DFT results

Within r2SCAN+rVV10, Sr3ScSb3 (P21/c, no. 14) is found to have a Sc–Sb nearest-neighbor distance of 2.77 Å and a Sr–Sb nearest-neighbor distance of 3.23 Å.